Computed values

monoclinic SnWO5 (space group Pm, monoclinic), [001], [010] shear strain component = +4.5%
functional: PET-OMAD-S+D3(BJ) (machine-learned potential)
tangential stress: 1.989 GPa

LiYO2 (space group I41/amd), on the lattice of LiInO2
functional: HSE06@PBE
calculated band gap: 5.94 eV

orthorhombic MnCoB2 (space group Pmn2_1, orthorhombic)
functional: RPBE
calculated band gap: 0.00 eV

monoclinic Cd4Hg2SeSTe4 (space group C2, monoclinic)
functional: PET-OMat-S (machine-learned potential)
E_form: -0.37 eV atom⁻¹